Simulation summary

According to r2SCAN meta-GGA, magnesium tin nitride [No. 33] has a density of 5.10 g/cm³, an energy above competing phases of -111 meV/atom and a cohesive energy of 4.14 eV/atom.

At the r2SCAN meta-GGA level, PbO2 [Pbca] shows a density of 10.46 g/cm³, an energy above competing phases of 38 meV/atom and a cohesive energy of 3.76 eV/atom. Experiment gives PbO2 (P42/mnm) a density of 9.643 g/cm³ (293 K) and a cohesive energy of 3.34 eV per atom (heats of formation).

According to r2SCAN+rVV10, chromium diselenide [No. 227] has a density of 5.61 g/cm³, an energy above competing phases of 71 meV/atom, a cohesive energy of 3.68 eV/atom and a states at Fermi level of 0.79 per eV per atom.

According to r2SCAN+rVV10, Ta5Hf2Ge2C6 [No. 164] has a density of 12.95 g/cm³, a cohesive energy of 8.01 eV/atom and a states at Fermi level of 0.29 per eV per atom.

According to r2SCAN meta-GGA, Sn2Ni [No. 64] has a density of 8.42 g/cm³, an energy above competing phases of 48 meV/atom, a cohesive energy of 3.82 eV/atom and a states at Fermi level of 0.39 per eV per atom.

At the r2SCAN+rVV10 level, In2Sc4CaS8 [No. 12] shows a density of 3.41 g/cm³, an energy above competing phases of 24 meV/atom and a cohesive energy of 5.15 eV/atom.

According to r2SCAN meta-GGA, Ag3Pt4V [No. 166] has a density of 15.19 g/cm³, an energy above competing phases of 111 meV/atom, a cohesive energy of 4.67 eV/atom and a states at Fermi level of 0.58 per eV per atom.

According to r2SCAN+rVV10, Cd10Ag11Rb3 [No. 174] has a density of 6.43 g/cm³, an energy above competing phases of 35 meV/atom, a cohesive energy of 2.14 eV/atom and a states at Fermi level of 0.33 per eV per atom.